DFT results

Si40O40N18C10H14 model of amorphous SiOCN with 11 at.% hydrogen, one CH4 molecule, static structure, most stable location in one simulation box, center-to-nearest-atom distance in undisturbed glass: 2.76 Å, shortest H···H contact: 2.38 Å by r²SCAN+rVV10 (remark: the glass is a bond-switching model) → molecular Bader charge 0.00 e, greatest distance between bonded atoms of the molecule 1.093 Å, largest atomic displacement u_max (glass atoms only) 0.10 Å, distortion energy of the glass matrix 0.01 eV
formation of Zr(OH)3(OP(O)(OH)2) and Si(OH)4 from Zr(OH)3(OSi(OH)3) and H3PO4 in water, undissociated solutes at 1 mol L⁻¹ in pure water, no explicit solvent molecules by r²SCAN-D4/SMD//B3LYP-D4 (remark: checked against only a few measurements) → free energy of reaction ΔGr (T = 25 °C) -11.8 kJ/mol
OH-terminated amorphous Al2O3 (7.2 OH nm⁻²), reaction O-H* + Mo(NMe2)4 → O-Mo(NMe2)3* + HNMe2 (Mo(NMe2)4 = tetrakis(dimethylamido)molybdenum) at a full inhibitor layer of acetylacetone (enol) (bound by Hacac + OH* → C5H7O2* + H2O; 3.6 per nm²), less one molecule per cell,, 1.11 nm² supercell by rev-vdW-DF2//r²SCAN+rVV10 (remark: not checked against measurements; one patch of a glass that a learned potential made; the slab has a lower form) → ETS − E(separated reactants) 1.80 eV, activation energy Ea referenced to the adsorbed state 2.42 eV, transition-state energy difference between the inhibited and uninhibited surfaces (inhibited − uninhibited, each at its best site) 2.69 eV, final-state energy with products adsorbed, relative to reactants at infinite separation 1.25 eV, reaction energy from the separated reactants to the separated products 1.35 eV
gas-phase reaction Nb(NEtMe)5 + H2O → Nb(NEtMe)4(OH) + HNEtMe by PBE0-D3(BJ) (remark: not checked against measurements; the reactants first form a complex; the barrier from the reactants' complex may be much higher) → ΔH^‡ at 298 K for one step, referenced to isolated reactants -1.7 kJ/mol, activation entropy at 298 K and 1 bar for a single step, relative to separated reactants -165 J/(mol K)
amorphous In-Ga-Zn-O (In:Ga:Zn = 3:1:1), O atom (bonded to 1 In and 2 Ga; 3.60 Å from the defect) at interstitial H (charge +1; as a hydroxyl; nearest metals Ga at 2.4 Å, Zn at 2.7 Å, Zn at 2.8 Å, Zn at 2.9 Å and Ga at 3.0 Å) by LAK on r²SCAN geometries (remark: such values missed their lab check; a learned potential made the glass) → ¹⁷O NMR quadrupolar coupling parameter C_Q 4.84 MHz
low-density amorphous InGaZnO4 (5.24 g/cm³), O atom (neighbours Zn at 1.91 Å (which has 4 O), In at 2.06 Å (5 O), In at 2.10 Å (5 O); 2.82 Å from the defect) at interstitial H (charge -1; as H on metal; nearest metals Zn at 1.6 Å, In at 2.0 Å, Ga at 2.9 Å, Ga at 3.1 Å and In at 3.3 Å) by HSE06 on r²SCAN geometries (remark: such values missed their lab check; a learned potential made the glass; usually not the lowest form at this charge; the sign means little, as η is near 1) → ¹⁷O NMR quadrupolar coupling parameter C_Q 2.49 MHz, asymmetry parameter η of the electric field gradient tensor 0.87
methylated a-SiO2 (SiOCH model) with 2.8 Si-CH3 and 1.4 OH per nm², bis(ethylbenzene)molybdenum adsorbed, 1.45 nm² supercell by transition-state theory on rev-vdW-DF2//r²SCAN+rVV10 (remark: not checked against measurements; one patch of a glass that a learned potential made; the slab may have a lower form) → Ea(molecular desorption, 250 °C) in the Arrhenius rate law 0.67 eV, log10 of the rate coefficient for molecular desorption in s⁻¹ at 150 °C 10.3, log10 of the rate coefficient for molecular desorption in s⁻¹ at 250 °C 11.8, log10 of the rate coefficient for molecular desorption in s⁻¹ at 350 °C 12.8
interstitial Cu in amorphous Ge2As3Se5, EF − E_VBM = Eg/2 by r²SCAN (remark: not checked against measurements; a learned potential made the glass; the guest binds to a flaw of the glass in some cells) → most stable charge state 1 e
gaseous Ta(iPr)Cl4⁻, doublet, anion of: tetrachloro(isopropyl)tantalum by ωB97X-D3(BJ) → ZPE correction 2.652 eV
splitting of Zn(OH)(H2O)2-OZn(OH)(H2O)2 at the Zn-O linkage by aqueous H3PO4 etchant (cluster model for IGZO, ITO and other In, Ga, Zn or Sn oxides), pathway with the entering group first bound to the metal, at 1 M etchant with 3 more explicit waters by PBE0-D3(BJ)/SMD//B3LYP-D4 (remark: this method missed its lab check; includes the metal's uptake of water; the metal may hold too few waters; forms with a further bridge, which can be much lower, were left out) → free energy of the pre-reaction complex with respect to the isolated reactants at 25 °C -67.9 kJ/mol, G(intermediate) − G(separated reactants) at 25 °C (bond intact, new non-aqua ligand on the metal) -82.2 kJ/mol, ΔG(isolated reactants → transition state 2) for cleavage of the Zn–O bond at 25 °C -60.5 kJ/mol, Gibbs energy ΔG of the post-reactive complex relative to the reactants at infinite separation (25 °C) -80.4 kJ/mol
H at the coincidence interface of Cu(111) with Si-terminated 3C-SiC(111), one solute atom per 0.72 nm², matched at 13:9 surface cells, rotated by 13.9°, SiC strained by -1.4% and -1.4% by r²SCAN (remark: not checked against measurements; an idealized interface, with no sites tried inside the SiC; the conductor would break within itself first) → EFS^seg, bulk Cu interstitial site to Cu fracture surface (negative if bound) -0.76 eV
polar orthorhombic (Pca21) Hf0.5Zr0.5O2 with Lu on 18.8% of the cation sites and compensating vacancies on 4.69% of the O sites, stress-free, one quasi-random Hf13Zr13Lu6O61 cell, single domain, axis 1 the long one and 3 along the polarization as counted from fluorite by r²SCAN (remark: not checked against measurements; the polar phase is strongly distorted) → elastic modulus C11 346 GPa, elastic modulus C22 384 GPa, elastic modulus C33 386 GPa, elastic modulus C23 132 GPa, elastic modulus C13 111 GPa, elastic modulus C12 132 GPa
Ni(CH2CHCH2)(CH2CHCH)* → Ni(CH2CHCH2)* + CH2CHCH* over Ni-terminated δ-Ni2Si (100) (b < a < c) by rev-vdW-DF2 (remark: this method puts whole depositions too far uphill) → surface reaction energy ΔE, each adsorbate in its own cell 0.01 eV
amorphous In-Ga-Zn oxide (In:Ga:Zn = 1:1:2), O atom (bonded to 3 In and 1 Zn; 2.93 Å from the defect) at interstitial H (charge -1; as H on metal; nearest metals Zn at 1.7 Å, Zn at 1.9 Å, In at 2.2 Å, Zn at 2.7 Å and Ga at 3.5 Å) by r²SCAN (remark: not checked against measurements; a learned potential made the glass; usually not the lowest form at this charge; without the cell's charged background, about 0.2 eV higher per unit of positive charge; with the core hole its sign may differ) → initial-state O 1s core-level binding energy shift relative to the O average in the defect-free film -0.05 eV, initial-state oxygen 1s core-electron binding energy minus that of the same atom without the defect -0.29 eV
initially bare ZrO2(-111) (monoclinic phase) + 5.3 HCl/nm² adsorbed, reaction HCl(g) → HCl(surface, split or whole), 1.33 nm² surface cell by rev-vdW-DF2//r²SCAN+rVV10 (remark: not checked against measurements; a rebuilt layer, which a real surface needn't reach) → average reaction energy from zero to this coverage -1.49 eV, mean energy change of the reaction on going from 3.0 nm⁻² to this coverage -1.22 eV
bond-breaking step that turns adsorbed AlClF2 into adsorbed AlClF plus fluorine adatom on Al/Co-terminated CoAl(110) by harmonic transition-state theory on rev-vdW-DF2 (remark: this method missed its lab check on barriers) → base-10 logarithm of the forward reaction rate constant in s⁻¹ at 200 °C 4.8, base-10 logarithm of the forward reaction rate constant in s⁻¹ at 300 °C 6.2, base-10 logarithm of the forward reaction rate constant in s⁻¹ at 400 °C 7.2, log10 of the reverse rate constant in s⁻¹ at 300 °C, per site at unit coverages 10.8, log₁₀ of the surface reaction probability per collision from the gas phase at 300 °C 0.0